First-principles data

Co4CuNi2Pt (P4mm, tetragonal) was studied in vdW-DF-cx, where its N(E) within ~0.2 eV of E_F equals 1.242 states/eV per atom, its spin polarization near the Fermi level equals -72.12 % and its highest spin moment of any atom equals 1.704 μ_B.
AgSb2Te4 (P3m1, trigonal) was studied in rev-vdW-DF2, where its N(E) within ~0.2 eV of E_F equals 0.481 states/eV per atom.
Within rVV10, F6Re (R-3, rhombohedral) (constrained to the MnF6 lattice) is found to have a N(E) within ~0.2 eV of E_F of 0.948 states/eV per atom, a spin polarization near the Fermi level of 99.93 % and a highest spin moment of any atom of 0.543 μ_B.
Pd6TaZn (P4/mmm, tetragonal) was studied in PBEsol, where its N(E) within ~0.2 eV of E_F equals 0.427 states/eV per atom, its Hill-averaged shear modulus G_H equals 79.94 GPa, its isotropic Young's modulus in the Voigt–Reuss–Hill (VRH) scheme equals 212.0 GPa, its C11 equals 272.8 GPa, its C12 equals 176.8 GPa and its C13 equals 168.2 GPa.